First-principles data

Calculations on a carbon dangling bond back-bonded to three silicon atoms near the interface of SiO<sub>2</sub> with the (1-100) face of 4H-SiC (0.4 Å from interface 1, 4H-SiC side) with HSE06 (remark: one site in one model; this method missed its lab check) yield an isotropic C-13 HFC of the atom with the most spin, q = 0 of 98.8 MHz.